First-principles data

formula, space group, case, method, remark, theoretical band gap Eg [eV], experiment
Na₂AsSe₂S, "C2/m, no. 12", -, HSE06, -, 2.07, -
La₂SbH₃, "P3̄m1, no. 164", -, HSEsol, -, 1.10, -
K2Ca2Si2O7, P63/mmc, -, HSE06, -, 4.42, -
Cu₂₄Ta₈OSe₃₁, "R3m, no. 160", -, r²SCANh, -, 2.36, -
Ag₂HgSnSeS₃, "Cm, no. 8", -, HSEsol, -, 0.73, -
FeIn8V7O32, Fmm2, -, HSE06, -, 2.59, -
orthorhombic CaHfO₃, "Pnma, no. 62", -, HSE06, -, 6.17, -
Sr₉Sn₃O₂, "P3̄m1, no. 164", -, HSE06 with spin-orbit coupling, -, 0.22, -
Hf₆P₂N, "C2/m, no. 12", -, r²SCAN, -, 0.00, -
MgSnF₄, "C2, no. 5", -, HSE06+D3, -, 4.53, -
SmTi2Ir2, I4/mmm, -, r²SCAN, 4f levels left out, 0.00, -
Cu₁₆Cd₇PdO₃₂, "I4̄, no. 82", -, r²SCANh, -, 0.54, -
PrSbO4, P21/c, -, HSE06, 4f levels left out, 4.13, -
Lu₂MgS₄, "Pnma, no. 62", start: r²SCAN, GW (G₀W₀@r²SCAN), -, 3.42, -
SrZnOSe, "P6₃mc, no. 186", -, HSE06, -, 3.26, -
NH4SnBr3, Pnma, -, HSE06, -, 3.46, -
hexagonal InGaO₃, -, -, HSE06, -, 3.26, "InGaO3 (β-Ga2O3 type, C2/m): band gap = 3.3 eV (approximate)"
Na₂HgSiTe₄, "I4̄2m, no. 121", -, HSE06, -, 0.85, -
ordered Ga₀.₂₅Al₀.₇₅As, "P4̄3m, no. 215", -, DD-r²SCANH with spin-orbit coupling, -, 1.96, "Ga0.25Al0.75As (alloy, F-43m): band gap = 2.0 eV (300 K, indirect, Schottky barrier photoresponse)"
ZnZrN₂, "I4₁/amd, no. 141", -, r²SCAN, -, 1.15, -
Zn₁₁BeTi₂₄O₆₀, "Imm2, no. 44", -, r²SCAN, -, 3.31, -
olivine-type Mg₂SnS₄, -, -, HSE06, -, 3.25, "band gap = 2.05 eV (orthorhombic, approximate)"
olivine-type Mg₂SiS₄, "Pnma, no. 62", NM calculation, r²SCAN+rVV10, -, 3.41, -
TmFe₂Al, "P6₃/mmc, no. 194", -, r²SCAN, 4f levels left out, 0.00, -
ZrTe₅, "Cmcm, no. 63", -, r²SCAN+rVV10, -, 0.00, "optical gap = 0.03 eV (single crystal, 3e+16 carriers per cm³, low-carrier sample A, absorption onset well above the 6 meV band gap, optical conductivity)"
galena (PbS), Fm-3m, -, HSE06, -, 0.88, band gap = 0.4 eV (298 K)
cubic BaSnO3, Pm-3m, -, QSGW, -, 4.22, band gap = 3.1 eV (perovskite)
Zr5C3N2, R-3m, -, HSE06, -, 0.00, -
BeGeP₂, "I4̄2d, no. 122", -, HSE06, -, 1.61, -
β-As2Te3, R-3m, -, HSE06, -, 0.52, As2Te3 (C2/m): band gap = 1.0 eV (298 K)
Zr₃Co₄Ge₄, "Immm, no. 71", -, r²SCAN, -, 0.00, -
AgZnGaSe3, Cm, -, HSE06, -, 1.06, -